Simulation summary

When BaSrO₂ (R3̄m) is calculated with HSEsol, the V/N is 18.1 Å3/atom. When GdPt₂Ge₂ (I4/mmm) is calculated with r²SCAN, the V/N is 18.7 Å3/atom.